Computed values

## CaCdI4 in C2/m, No. 12, 2D sheet, 1 layer thick
G0W0+BSE results
binding energy of the lowest direct exciton: 1.344 eV
energy of the lowest bright exciton: 4.086 eV

## GeSi12C3 in Cm, No. 8, Al on the C site (site 1 of 3), substitution level 1/6
DFT-LDA results
remark: doubtful: it includes the strain energy of another functional's geometry
substitution energy: -0.04 eV